Si2CGe (#156), boron dopant on a carbon site (B_{C}), 1 out of 9 / GGA-PBEsol / N(E) within ~0.4 eV of EF: 0.187 states/eV per atom